First-principles data

| Formula | Space group | Method | Result |
|---|---|---|---|
| Ag1 Hf2 Mo1 | P4/mmm | HSE06 | min. optical phonon freq. at Γ (imag. as negative) 63.61 1/cm |
| Ag2 Si1 Sn1 Sr1 | I4mm | PET-OMAD-S (machine-learned potential) | c44 37.34 GPa; Poisson's ratio (Hill) 0.301; vL (polycrystal) 3.966 km s⁻¹; S-wave velocity of the polycrystalline material 2.114 km s⁻¹; θD from elastic constants 250.9 K |